First-principles data

compound & space group & system & method & remark & γ_surf [J/m²] \\
\hline
HfPdAu₂ & Pmmn, #59 & (001) face, film 5.0 angstroms in thickness & PBEsol & - & 1.40 \\
ZrMo₄ & I4/m, #87 & (100) face, film 14.3 angstroms in thickness & PBEsol & - & 2.81 \\
Ta₂NbAsP₂ & Amm2, #38 & (010) face, film 10.0 angstroms in thickness & vdW-DF & doubtful: it includes the strain energy of another functional's geometry & 2.43 \\
Ca₆AuSb₂ & P-62m, #189 & (10-10) face, film 7.1 angstroms in thickness & HISS & doubtful: it includes the strain energy of another functional's geometry & 0.58 \\